{"compound": "one strontium atom on free-standing graphene with a six-atom hole (one ring) whose 6 rim atoms each carry one hydrogen atom", "system": "where it lands, in a periodic sheet of 72 atoms", "method": "r²SCAN+rVV10", "adatom-side work function [eV]": 3.11}
{"compound": "H-Ge(100) surface (2×1, 1 H on each dimer atom)", "system": "etch step (*Ge)2(*GeH)GeF + HF(g) + HF(g) → (*Ge)2GeF2 + *GeH2 + HF(g) (HF breaking the Ge-Ge dimer bond, with a second HF as the proton's relay), 1.28 nm² cell", "method": "r²SCAN+rVV10", "remark": "this method missed its lab check on barriers; a higher saddle may lie on the way", "activation energy from the adsorbed state [eV]": 1.59, "saddle-point energy relative to the separated-reactant asymptote [eV]": 0.61, "backward activation energy E_a,b (adsorbed products as reference) [eV]": 1.75}
{"compound": "rs-GaN with 25 cation% Mg and 25 cation% Ti", "system": "stress-free, one quasi-random Ga24Mg12Ti12N48 cell", "method": "DFT-r2SCAN", "remark": "the same calculation in r2SCAN+rVV10 missed its lab check", "energy referenced to the wurtzite polymorph [meV per formula unit]": 303.3}
{"compound": "MeNH2 adsorbed on bare cubic TaN(100), distorted", "system": "coverage 0.65 per nm², intact", "method": "vdW-DF2", "remark": "the same calculation in r2SCAN+rVV10 missed its lab check; the thin slab distorts; the surface is metastable, as it has a lower form", "adsorption energy (negative if bound) [eV]": -1.29}
{"compound": "gas-phase reaction Ge(NEtMe)4 + HF → GeF(NEtMe)3 + HNEtMe", "method": "ωB97M(2)//PBE0-D3(BJ)", "remark": "not checked against measurements", "ΔH(298 K) of reaction [kJ mol⁻¹]": -56.1}
{"compound": "the gas-phase dissociation InMeF⁺ → InMe + F⁺", "method": "ωB97M-V//ωB97X-D3(BJ)", "remark": "not checked against measurements", "D(0 K) [eV]": 13.92}
{"compound": "gaseous Ru(allyl)I(CO)2", "system": "name: (allyl)dicarbonyliodoruthenium", "method": "binary-encounter-Bethe (BEB) theory on Hartree-Fock orbitals with an ωB97M-V threshold", "remark": "not checked against measurements; Hartree-Fock's electronic state may differ from DFT's", "k_ion (Maxwellian electrons, k_BT = 2 eV) [m³/s]": 1.2e-15, "k_ion (Maxwellian electrons, k_BT = 3 eV) [m³/s]": 7.2e-15, "k_ion (Maxwellian electrons, k_BT = 5 eV) [m³/s]": 3.7e-14, "k_ion (Maxwellian electrons, k_BT = 10 eV) [m³/s]": 1.7e-13}
{"compound": "wurtzite Al0.67Sc0.33N with Ca on 12.5% of the cation sites and compensating vacancies on 4.17% of the N sites", "system": "stress-free, one quasi-random Al26Sc16Ca6N46 cell, single domain", "method": "r²SCAN+rVV10", "remark": "not checked against measurements; linear only in small strains", "piezoelectric stress coefficient e33 [C/m2]": 3.11, "piezoelectric stress coefficient e31 [C/m2]": -0.65, "piezoelectric stress coefficient e15 [C/m2]": -0.26, "e31,f piezoelectric coefficient of a substrate-clamped film [C/m2]": -3.10}
{"compound": "amorphous ternary oxide containing indium and zinc in a mole ratio of 2 to 1", "system": "In atom (bonded to 6 O; 3.39 Å from the defect) at interstitial H (charge -1; as H on metal; nearest metals Zn at 1.7 Å, In at 1.8 Å, Zn at 3.0 Å, In at 3.2 Å and In at 3.3 Å)", "method": "DFT-r2SCAN", "remark": "not checked against measurements; a learned potential made the glass; usually not the lowest form at this charge; without the cell's charged background, about 0.2 eV higher per unit of positive charge; with the core hole its sign may differ", "initial-state ΔBE(In 1s) vs. the In mean in the defect-free film [eV]": -0.42, "change in the atom's initial-state In 1s binding energy on introducing the defect [eV]": 0.03}
{"compound": "clean CoSi₂(111) surface with Si–Co–Si trilayer termination", "system": "surface Co atom (bonded to 7 Si, and to Al of the adsorbate; 0.6 Å below the adsorbate-free surface's top heavy atom) beside intact adsorbed AlMe2Cl, coverage 0.91 per nm²", "method": "r²SCAN+rVV10", "remark": "at best metastable, as a reacted form is lower", "minimum bond distance r_min(Co–Si) [Å]": 2.24, "max. Co-Si bond distance [Å]": 2.35, "r(Co_surf–Al_ads) [Å]": 2.56}
{"compound": "bare W(100)", "system": "one impact of a neutral 15 eV He atom, incident along the normal, on a line that passes 1.45 Å from W at the top and 1.35 Å from W 1.5 Å below the top, slab at 0 K, depths below the host's highest atom, negative above it", "method": "r²SCAN molecular dynamics", "remark": "one trajectory, not a mean", "depth of the projectile at t = 243.2 fs [Å]": 6.51}
{"compound": "gaseous PH(NMe2)", "system": "name: (dimethylamido)hydridophosphorus", "method": "ωB97M-V//ωB97X-D3(BJ)", "ΔE for cation relaxation from the neutral equilibrium structure [eV]": -0.22, "change in anion energy upon geometry optimization from the neutral structure [eV]": -0.57}
{"compound": "dehydrogenation of H₂O₂* to OOH* by adsorbed N,N'-dimethylacetamidinate to form the adsorbed amidine on Rh(111)", "system": "HMe-amd: N,N'-dimethylacetamidine, Me-amd: N,N'-dimethylacetamidinate", "method": "harmonic transition-state theory on r²SCAN+rVV10//rev-vdW-DF2", "remark": "the same calculation in rev-vdW-DF2 missed its lab check on barriers; the slab's lower magnetic state isn't used; further bonds break past the saddle", "log10 of the forward rate coefficient in s⁻¹ per surface site at 200 °C, for unit coverages of the reactants": 12.8, "log10 of the forward rate coefficient in s⁻¹ per surface site at 300 °C, for unit coverages of the reactants": 12.5, "log10 of the forward rate coefficient in s⁻¹ per surface site at 400 °C, for unit coverages of the reactants": 12.4}
{"compound": "gas-phase dissociation S(OH)(OEt)⁺ → S(OEt) + OH⁺", "method": "ωB97M-V//ωB97X-D3(BJ)", "remark": "not checked against measurements", "D(0 K) [eV]": 7.86}
{"compound": "V_O in amorphous In-Ga-Zn-O (In:Ga:Zn = 1:3:2 at. ratio)", "system": "168-atom sample no. 8", "method": "DD-PBE0 + transition-state theory with r²SCAN prefactors", "remark": "a learned potential made the glass; not checked against measurements", "base-10 logarithm of the defect diffusivity in cm²/s at 100 °C, Fermi energy at the conduction band edge, with trapping at charge 0": -32.9, "base-10 logarithm of the defect diffusivity in cm²/s at 200 °C, Fermi energy at the conduction band edge, with trapping at charge 0": -26.0, "base-10 logarithm of the defect diffusivity in cm²/s at 300 °C, Fermi energy at the conduction band edge, with trapping at charge 0": -21.5, "base-10 logarithm of the defect diffusivity in cm²/s at 400 °C, Fermi energy at the conduction band edge, with trapping at charge 0": -18.4}
{"compound": "non-crystalline InGaZnO₄ formed by cooling at 3 kelvin per picosecond", "system": "In atom (neighbours O at 2.06, 2.06, 2.15, 2.20 and 2.26 Å; nearest metal Ga at 3.17 Å; 2.33 Å from the defect) at an O vacancy (charge +2; the missing O was bonded to 3 In; nearest metals In at 1.9 Å, In at 2.3 Å, In at 2.3 Å, Ga at 3.0 Å and Ga at 3.5 Å)", "method": "DFT-r2SCAN", "remark": "not checked against measurements; a learned potential made the glass; without the cell's charged background, about 0.2 eV higher per unit of positive charge; with the core hole its sign may differ", "initial-state ΔBE(In 1s) vs. the In mean in the defect-free film [eV]": 0.15, "change in the atom's initial-state In 1s binding energy on introducing the defect [eV]": 0.59}
{"compound": "the product complex of the gas-phase reaction MoO2Br2 + Si(NH2)3 → MoO2Br + SiBr(NH2)3", "system": "doublet; second reactant: a molecular model of a K centre, which is a threefold Si with an unpaired electron; surface modeled: silicon nitride", "method": "PBE0-D3(BJ)//ωB97X-D3(BJ)", "remark": "not checked against measurements", "298 K enthalpy referenced to the isolated reactants [kJ mol⁻¹]": -224.5}
{"compound": "reaction Ru(chd)(CO)3* → Ru(cyclo[CH2CHCHCHCHCH])(CO)3* + H* on Al-terminated RuAl(100)", "system": "chd: 1,3-cyclohexadiene", "method": "rev-vdW-DF2", "remark": "this method missed its lab check; the barrier may be too low, as DFT didn't follow the whole path", "apparent activation barrier, referenced to the gas-phase reactant [eV]": -0.54}
{"compound": "amorphous In-Ga-Zn oxide (In:Ga:Zn = 4:1:1)", "system": "O atom (bonded to 2 In and 1 Ga at 1.82 to 2.08 Å), defect-free, quenched sample 2", "method": "LAK on r²SCAN geometries", "remark": "such values missed their lab check; a learned potential made the glass", "C_Q (e²qQ/h) of ¹⁷O [MHz]": 3.53}
{"compound": "amorphous In-Ga-Zn oxide (In:Ga:Zn = 2:1:1)", "system": "O atom (bonded to 1 In and 2 Ga; 3.34 Å from the defect) at an O vacancy holding one H (charge +1; as H on metal; the missing O was bonded to 1 In, 1 Ga and 1 Zn; nearest metals Ga at 1.8 Å, In at 2.3 Å, Zn at 2.6 Å, Ga at 3.3 Å and Zn at 3.5 Å)", "method": "LAK on r²SCAN geometries", "remark": "such values missed their lab check; a learned potential made the glass", "C_Q (e²qQ/h) of ¹⁷O [MHz]": 4.70}
{"compound": "sublimation Ga2(tBu)4(C2H4N)2(s) → Ga2(tBu)4(C2H4N)2(g) (C2H4N has SMILES [CH-]=NC)", "system": "molecular crystal, space group P21/c, 2 formula units per primitive cell", "method": "r²SCAN-D4//rev-vdW-DF2", "remark": "the same calculation in rev-vdW-DF2 missed its lab check on differences between like compounds", "sublimation energy at 0 K without ZPE [kJ mol⁻¹]": 121.8, "heat of sublimation at 298 K (approximated as static energy − 2RT) [kJ mol⁻¹]": 116.8, "van der Waals (D4) contribution to the static-lattice sublimation energy [kJ mol⁻¹]": 83.4}
{"compound": "IrAl", "space_group": "Pm-3m", "system": "P trapped at a vacancy of Ir, P next to 8 Al and 6 Ir", "method": "DFT-r2SCAN", "remark": "the real crystal is probably full of vacancies, unlike this ideal one", "Bader charge on P [e]": -1.28, "V_Bader(P) [Å^3]": 18.3}
{"compound": "Si(100)-(2×1), with one H on each dimer atom", "system": "O atom (in CO; bonded to C) of reacted CO (inserted into a surface Si-Si bond), coverage 0.85 per nm²", "method": "r²SCAN on r²SCAN+rVV10 geometries", "remark": "other products may be lower; less sure, as electrons probably drifted into a level that the hole pulls down", "Bader charge of O with the core hole (hole charge included) [e]": -0.68, "ΔN_Bader of the adsorbate (core-hole state minus ground state, overestimates charge transfer)": 0.74}
{"compound": "host Ga-O bond close to the interface of an amorphous HfO₂ film on amorphous InGa₃Zn₂O₈", "system": "2.2 Å into the amorphous InGa3Zn2O8 from interface 1, total charge 0, reaction: Ga-O + H2 → Ga-H + H-O", "method": "HISS", "remark": "one path at one site in one model; the bonds that change differ from those named; not checked against measurements", "ΔE_IS vs. neutral site + H₂(g) [eV]": 0.34, "energy of the transition state with respect to the neutral site plus free H₂ [eV]": 1.73, "energy of the final state with respect to the neutral site plus free H₂ [eV]": 0.14}
{"compound": "gaseous Os(OH)2⁻", "system": "quartet, anion of: dihydroxoosmium", "method": "ωB97X-D3(BJ)", "ZPE [eV]": 0.665, "lowest harmonic frequency [cm-1]": 152, "highest vibrational frequency in the harmonic approximation [cm-1]": 3844}
{"compound": "boron carbide (B₄C)", "space_group": "Cm, monoclinic", "system": "point defect Hᵢ", "method": "DFT-HSE06", "closest hydrogen–boron distance, charge state +1 [Å]": 1.24, "closest hydrogen–boron distance, charge state -1 [Å]": 1.15}
{"compound": "Mo", "space_group": "Im-3m", "system": "Ti-Ti pair (Ti on Mo's site), 108-site supercell, 2.79 Å apart, on lattice sites 2.73 Å apart, sharing no host neighbours", "method": "DFT-r2SCAN", "change in total relaxation volume on association of the two defects [Å^3]": 0.2, "largest displacement among the host lattice atoms [Å]": 0.02, "Bader charge on Ti [e]": 1.16, "minimum Ti-Mo distance [Å]": 2.72, "Ti off-site displacement [Å]": 0.03}
{"compound": "one copper atom on an unsupported hexagonal BN monolayer with a 21.8° tilt boundary of five- and seven-membered rings, with B-B bonds", "system": "where it lands from below", "method": "r²SCAN+rVV10", "remark": "this method missed its lab check", "height relative to the layer mid-plane (negative below) [Å]": -1.94}
{"compound": "gas-phase EI fragmentation pathway CoH(CO)₂ + e⁻ → [CoH(CO)]⁺ + CO + 2e⁻", "method": "CCSD(T)//ωB97X-D3(BJ)", "remark": "not checked against measurements; a large triples correction; a ground state's spin is unsure", "thermodynamic energy threshold E_thr at 0 K [eV]": 9.24}
{"compound": "bare Ru(0001)", "system": "reaction AlMe3 → AlMe2* + Me* (dissociative adsorption), 1.01 nm² cell", "method": "rev-vdW-DF2//r²SCAN+rVV10", "remark": "not checked against measurements", "adsorption energy before reaction (negative if bound) [eV]": -1.81, "energy of reaction, from isolated reactants to product [eV]": -2.21}
{"compound": "amorphous phase of Mo₃₆Si₁₈N₄₆", "system": "without spin, neighbours within 0.45 Å of the summed covalent radii", "method": "DFT-r2SCAN", "remark": "a learned potential made the glass", "partial coordination number of N around Si": 3.38, "mean number of silicon atoms coordinating each Si atom": 0.17}
{"compound": "V_OH defect (one H inside an O vacancy) in a-In-Ga-Zn-O with In:Ga:Zn = 1:4:1", "system": "charge 0, with H bonded to Zn at 1.70 Å, In at 2.04 Å, and 2.66 Å from the nearest O", "method": "DFT-r2SCAN", "remark": "a learned potential made the glass", "Bader charge on H [e]": -0.41}